Computed values

compound; symmetry; functional; result
HfNiSb; F-43m; r2SCAN meta-GGA; "reflectance (450 nm) 44 %; reflectance (550 nm) 37 %; reflectance (633 nm) 33 %; reflectance (650 nm) 31 %"
Gd2Ge2O7; Fd-3m; r2SCAN meta-GGA; "electrons per atom (filled shells, Gd 5d) 1.1; band centre from the valence band top (filled shells, Gd 5d) -2.86 eV; electrons per atom (filled shells, Gd 4f) 7.1; band centre from the valence band top (filled shells, Gd 4f) -2.20 eV; electrons per atom (filled shells, Ge 4s) 0.6; band centre from the valence band top (filled shells, Ge 4s) -7.38 eV"